{"compound": "Mo4Ir", "space_group": "I4/m", "method": "PET-OMat-S (machine-learned potential)", "second-order elastic constant C44 [GPa]": 112.6, "ν_VRH": 0.361, "polycrystalline longitudinal sound velocity [km/s]": 5.413, "vt (polycrystal) [km/s]": 2.523, "Debye temperature from elastic constants [K]": 338.8}
{"compound": "TaFe4Cd", "space_group": "F-43m, cubic", "method": "PBEsol", "second-order elastic constant C44 [GPa]": 111.5, "largest atomic spin magnetic moment [μB]": 1.681, "ν_VRH": 0.288, "polycrystalline longitudinal sound velocity [km/s]": 5.516, "vt (polycrystal) [km/s]": 3.010, "Debye temperature from elastic constants [K]": 427.4}
{"compound": "FeAg12In3", "space_group": "P4/mmm, tetragonal", "method": "MACE-MPA-0 (machine-learned potential)", "second-order elastic constant C44 [GPa]": 32.70, "ν_VRH": 0.377, "polycrystalline longitudinal sound velocity [km/s]": 3.292, "vt (polycrystal) [km/s]": 1.463, "Debye temperature from elastic constants [K]": 186.2}
{"compound": "Co2Pd3Ni2", "space_group": "R3m, rhombohedral", "method": "SevenNet-l3i5 (machine-learned potential)", "second-order elastic constant C44 [GPa]": 54.47, "ν_VRH": 0.347, "polycrystalline longitudinal sound velocity [km/s]": 5.256, "vt (polycrystal) [km/s]": 2.543, "Debye temperature from elastic constants [K]": 361.0}
{"compound": "AgIn3As2S2", "space_group": "P-4m2, tetragonal", "method": "vdW-DF-C09", "second-order elastic constant C44 [GPa]": 21.78, "ν_VRH": 0.361, "polycrystalline longitudinal sound velocity [km/s]": 3.942, "vt (polycrystal) [km/s]": 1.839, "Debye temperature from elastic constants [K]": 206.3}
{"compound": "La2Ru4GeSb3", "space_group": "P-4m2", "method": "SevenNet-0 (machine-learned potential)", "second-order elastic constant C44 [GPa]": 28.38, "ν_VRH": 0.403, "polycrystalline longitudinal sound velocity [km/s]": 4.272, "vt (polycrystal) [km/s]": 1.725, "Debye temperature from elastic constants [K]": 209.9}
{"compound": "In2BiAs", "space_group": "P-4m2", "system": "on the lattice of In2BiSb", "method": "r2SCAN", "second-order elastic constant C44 [GPa]": 23.10, "ν_VRH": 0.210, "polycrystalline longitudinal sound velocity [km/s]": 2.987, "vt (polycrystal) [km/s]": 1.809, "Debye temperature from elastic constants [K]": 178.8}
{"compound": "PuZn2", "space_group": "P6/mmm", "method": "SevenNet-l3i5 (machine-learned potential)", "remark": "doubtful: it relaxed to a cell whose proportions differ from the given one's by over 8%", "second-order elastic constant C44 [GPa]": 44.23, "ν_VRH": 0.326, "polycrystalline longitudinal sound velocity [km/s]": 3.687, "vt (polycrystal) [km/s]": 1.872, "Debye temperature from elastic constants [K]": 233.3}
{"compound": "Hf2Mn", "space_group": "I4/mmm, tetragonal", "method": "PET-OMat-S (machine-learned potential)", "second-order elastic constant C44 [GPa]": 14.03, "ν_VRH": 0.392, "polycrystalline longitudinal sound velocity [km/s]": 3.460, "vt (polycrystal) [km/s]": 1.461, "Debye temperature from elastic constants [K]": 187.8}
{"compound": "SrCuPb", "space_group": "P63/mmc, hexagonal", "method": "PET-OMAD-S (machine-learned potential)", "remark": "doubtful: it relaxed to a cell whose proportions differ from the given one's by over 8%", "second-order elastic constant C44 [GPa]": 20.13, "ν_VRH": 0.367, "polycrystalline longitudinal sound velocity [km/s]": 2.588, "vt (polycrystal) [km/s]": 1.188, "Debye temperature from elastic constants [K]": 132.4}
{"compound": "ordered Ga1.25Al0.75NAs", "space_group": "R3m, rhombohedral", "method": "SevenNet-0 (machine-learned potential)", "second-order elastic constant C44 [GPa]": 29.54, "ν_VRH": 0.339, "Vickers hardness HV from an empirical formula [GPa]": 4.197, "polycrystalline longitudinal sound velocity [km/s]": 4.817, "vt (polycrystal) [km/s]": 2.376, "Debye temperature from elastic constants [K]": 311.6}
{"compound": "Cd3HgSeTe3", "space_group": "P3m1", "method": "PBEsol", "second-order elastic constant C44 [GPa]": 11.49, "ν_VRH": 0.360, "polycrystalline longitudinal sound velocity [km/s]": 3.112, "vt (polycrystal) [km/s]": 1.456, "Debye temperature from elastic constants [K]": 152.4}